Computed values

Formula	Space group	Case	Method	Result
(101) K₂GeSe₃ surface	P1̄	-	r2SCAN+rVV10	surface energy 0.21 J/m²
Hf₄NbC₅	R3̄m	dilute N impurity	DFT-PBEsol	heat of solution of N on C's site -2.51 eV; heat of solution of N on C's site at saturation -0.19 eV; change of volume by one atom of N on C's site -1.4 Å³
MnTi3S8	R-3m	-	r2SCAN+rVV10	energy of formation -1.31 eV per atom
La₃BiS₆	R3̄	-	DFT-r2SCAN	volume 29.8 Å³ per atom
SrPt2	Fd-3m	(331) surface	DFT-r2SCAN	surface energy 1.22 J/m²
Hg₇Cd₄MoTe₈S₄	P1	-	r2SCAN+rVV10	net moment 0.00 μB per atom
Cu₂InBSe₄	I4̄	-	r2SCAN+rVV10	elongation of the equilibrium shape 1.227; flatness of the equilibrium shape 1; share of the equilibrium shape on its main form of face 57 %; mean surface energy of the equilibrium shape 0.49 J/m²; formation energy of a 5 nm particle -0.255 eV per atom; sphericity of the equilibrium shape 0.92
Ag₂Bi₄Te₇	R3̄m	-	DFT-HSE06	theoretical band gap 0.17 eV